Calculated properties

tetragonal AlIr<sub>4</sub>Mn<sub>2</sub>Tl in P4/mmm by r2SCAN (remark: not the ground state) => net magnetization 0.92 μ_B/atom
VPbO2 in R-3m by r2SCAN => net magnetization 0.46 μ_B/atom
hexagonal uranium monoarsenide in P6<sub>3</sub>/mmc, from an initial WZ structure by r2SCAN => net magnetization 1.48 μ_B/atom
cubic Cd<sub>3</sub>V in Pm-3m, in the unit cell of NbCd<sub>3</sub> by PBEsol => net magnetization 0.38 μ_B/atom
MnCo4Te6 in R-3, -3% biaxial strain in the (0001) plane by HSE06 (remark: not the ground state) => net magnetization 0.67 μ_B/atom
cubic elemental iron in Fm-3m, shear strain of +2.4% between the [001] and [110] directions by r2SCAN-L => net magnetization 1.03 μ_B/atom; vs expt.: unstrained Fe (α, bcc, Im-3m): saturation moment per atom = 2.216 μB
tetragonal Co<sub>2</sub>FeNi in P4/mmm by WC => net magnetization 1.59 μ_B/atom
orthorhombic Ir<sub>2</sub>MnTa in Pmmm, under 8 GPa by MGGAC (remark: not the ground state) => net magnetization 0.00 μ_B/atom
monoclinic Co<sub>7</sub>Fe<sub>2</sub>Pt<sub>3</sub> in Cm, (001)-plane biaxial strain: -3% by r2SCAN => net magnetization 1.62 μ_B/atom
cubic CrZn<sub>12</sub> in Im-3 by HSE06 (remark: not the ground state) => net magnetization 0.30 μ_B/atom
CoCu3 in Pm-3m, spins parallel by r2SCAN => net magnetization 0.43 μ_B/atom
Ti4IrCo in P4/mmm, +2.4% shear strain between [100] and [001] by r2SCAN (remark: doubtful) => net magnetization 0.08 μ_B/atom
orthorhombic Cr<sub>2</sub>N<sub>4</sub>TiV in Pmmm, under 2 GPa by r2SCAN => net magnetization 0.88 μ_B/atom
tetragonal Al<sub>4</sub>Mn<sub>2</sub>Sc in I4/mmm, in the unit cell of ScMn<sub>2</sub>Ga<sub>4</sub> by HISS => net magnetization 0.99 μ_B/atom
Fe3Cu4 in R3, +4.5% biaxial strain in the (10-10) plane by HSE12 (remark: doubtful: the cells may be in different spin or electronic states, so their differences needn't come from the stated change) => net magnetization 1.38 μ_B/atom
orthorhombic Co<sub>2</sub>Cu<sub>3</sub>Pd<sub>2</sub> in Imm2, uniaxial ε_[100] = +2%, ε<sub>⊥</sub> = 0 by HSE06 => net magnetization 0.72 μ_B/atom
Ni in Fm-3m, +0.5% biaxial strain in the (110) plane by LDA (VWN) => net magnetization 0.59 μ_B/atom; vs expt.: unstrained Ni (fcc, Fm-3m): saturation moment per atom = 0.61 μB (298 K)
Mn3Sn2Se2 in R-3m, spins ferromagnetic by HSE06 => net magnetization 1.41 μ_B/atom
orthorhombic MnSb<sub>4</sub> in Fmmm by MVS => net magnetization 0.00 μ_B/atom
rhombohedral F<sub>6</sub>FeK in R-3, in the unit cell of KOsF<sub>6</sub> by DD-r2SCANH => net magnetization 0.38 μ_B/atom
MnRh2In in P4/mmm, -1% biaxial strain in the (001) plane by PBEsol => net magnetization 1.07 μ_B/atom
cubic CoMgMnPt in F-43m by rMS-RPBEl => net magnetization 1.24 μ_B/atom
tetragonal Cl<sub>2</sub>CrF<sub>4</sub>La in I4/mmm, (001)-plane biaxial strain: +1% by PBEsol => net magnetization 0.38 μ_B/atom
monoclinic FeMn<sub>2</sub>Ni<sub>8</sub>Pt in Cm, (100)-plane biaxial strain: +1.6%, cell clamped out of plane by r2SCAN => net magnetization 1.38 μ_B/atom
hexagonal Co<sub>3</sub>Rh in P-6m2 by r2SCAN => net magnetization 1.52 μ_B/atom
monoclinic FeGaI<sub>6</sub> in Cm by mTASK => net magnetization 0.62 μ_B/atom
monoclinic Co<sub>2</sub>FeRuY<sub>4</sub> in Pm, (010)-plane biaxial strain: +1.5%, cell clamped out of plane by r2SCAN => net magnetization 0.38 μ_B/atom
SrMoFeP2 in I-4m2, spins up-up-down by mBEEF => net magnetization 0.17 μ_B/atom
tetragonal chromous oxide in P4<sub>2</sub>/mmc by WC => net magnetization 0.00 μ_B/atom
Ti4CoSe8 in C2/m by PBEsol => net magnetization 0.07 μ_B/atom
Cr4Al11 in P-1 by SOGGA (remark: doubtful: the cell's symmetry or starting geometry may have kept it from a lower structure) => net magnetization 0.24 μ_B/atom
monoclinic Fe<sub>2</sub>Ni<sub>2</sub>Pt<sub>3</sub> in Cm, (010)-plane biaxial strain: -1% by rMS-RPBEl => net magnetization 1.19 μ_B/atom